At the r2SCAN meta-GGA level, TeOF2 (P21, No. 4) shows a high-frequency dielectric constant ε_∞ (r2SCAN) of 3.24. At the r2SCAN meta-GGA level, spinel AgIn5S8 shows a high-frequency dielectric constant ε_∞ (r2SCAN) of 7.07. According to r2SCAN meta-GGA, Ba2Zn3F10 (C2/m, No. 12) has a high-frequency dielectric constant ε_∞ (r2SCAN) of 2.46. According to r2SCAN meta-GGA, příbramite (CuSbSe2) (Pnma) has a high-frequency dielectric constant ε_∞ (r2SCAN) of 15.41. According to r2SCAN meta-GGA, Ca2HgZnSe4 (I-42m) has a high-frequency dielectric constant ε_∞ (r2SCAN) of 5.60. According to r2SCAN meta-GGA, SbSe2 (C2/m, No. 12) has a high-frequency dielectric constant ε_∞ (r2SCAN) of 14.31. According to r2SCAN meta-GGA, Rb2Pb2Ge2O7 (P-3m1, No. 164) has a high-frequency dielectric constant ε_∞ (r2SCAN) of 3.52. According to r2SCAN meta-GGA, SbSiTe3 (R-3, No. 148) has a high-frequency dielectric constant ε_∞ (r2SCAN) of 15.54. According to r2SCAN meta-GGA, Mg3Zn12SnS16 (I-43m, No. 217) has a high-frequency dielectric constant ε_∞ (r2SCAN) of 5.35. According to r2SCAN meta-GGA, wurtz-stannite Ag2HgGeS4 (Pmn21) has a high-frequency dielectric constant ε_∞ (r2SCAN) of 7.38. At the r2SCAN meta-GGA level, Sb(BF4)F4 (Cmcm, No. 63) shows a high-frequency dielectric constant ε_∞ (r2SCAN) of 1.99. At the r2SCAN meta-GGA level, AgAlGeSe4 (I-4, No. 82) shows a high-frequency dielectric constant ε_∞ (r2SCAN) of 6.99. According to r2SCAN meta-GGA, ordered ZnSe0.2S0.8 (I-4, No. 82) has a high-frequency dielectric constant ε_∞ (r2SCAN) of 5.62. At the r2SCAN meta-GGA level, Bi2SeS2 (R-3m, No. 166) shows a high-frequency dielectric constant ε_∞ (r2SCAN) of 12.95. According to r2SCAN meta-GGA, Cu2SiS3 (Cc, No. 9) has a high-frequency dielectric constant ε_∞ (r2SCAN) of 7.55. At the r2SCAN meta-GGA level, potassium triniobate (Cmcm, No. 63) shows a high-frequency dielectric constant ε_∞ (r2SCAN) of 3.88. According to r2SCAN meta-GGA, Al4SiC4 (P63mc) has a high-frequency dielectric constant ε_∞ (r2SCAN) of 7.12. At the r2SCAN meta-GGA level, Cd4SiSe6 (Cc, No. 9) shows a high-frequency dielectric constant ε_∞ (r2SCAN) of 6.60. When AgGaSe2 (I-42d) is measured, the electronic permittivity is 6.8 (298 K). According to r2SCAN meta-GGA, chalcopyrite silver gallium selenide (I-42d, No. 122) has a high-frequency dielectric constant ε_∞ (r2SCAN) of 7.75. At the r2SCAN meta-GGA level, Al2SiTe (I-42d) shows a high-frequency dielectric constant ε_∞ (r2SCAN) of 9.70. According to r2SCAN meta-GGA, BaSi4O9 (P321) has a high-frequency dielectric constant ε_∞ (r2SCAN) of 2.86. According to r2SCAN meta-GGA, As2TeSe2 (P21/c, No. 14) has a high-frequency dielectric constant ε_∞ (r2SCAN) of 9.18. According to r2SCAN meta-GGA, MgHg2Te3 (P3m1) has a high-frequency dielectric constant ε_∞ (r2SCAN) of 10.80. At the r2SCAN meta-GGA level, Cs2MgBr4 (Pnma, No. 62) shows a high-frequency dielectric constant ε_∞ (r2SCAN) of 2.70. According to r2SCAN meta-GGA, Sr4As2O (I4/mmm, No. 139) has a high-frequency dielectric constant ε_∞ (r2SCAN) of 6.71. According to r2SCAN meta-GGA, LuBi3O6 (R-3, No. 148) has a high-frequency dielectric constant ε_∞ (r2SCAN) of 4.98. According to r2SCAN meta-GGA, Cu8Ga7SbO16 (P1) has a high-frequency dielectric constant ε_∞ (r2SCAN) of 5.84. At the r2SCAN meta-GGA level, Ga4Sb2S9 (P21/m) shows a high-frequency dielectric constant ε_∞ (r2SCAN) of 7.63. At the r2SCAN meta-GGA level, chalcopyrite CuBSe2 (I-42d) shows a high-frequency dielectric constant ε_∞ (r2SCAN) of 8.74. At the r2SCAN meta-GGA level, BiCuTe2 (Pnma) shows a high-frequency dielectric constant ε_∞ (r2SCAN) of 19.53. At the r2SCAN meta-GGA level, RbSbSe2 (P-1, No. 2) shows a high-frequency dielectric constant ε_∞ (r2SCAN) of 6.09. According to r2SCAN meta-GGA, MgHgCd2S4 (I-42m) has a high-frequency dielectric constant ε_∞ (r2SCAN) of 5.48.